Simulation summary

At the TPSS level, an ultrathin sheet of CdO (lattice fixed to that of SnO) shows an ionization potential of 5.23 eV.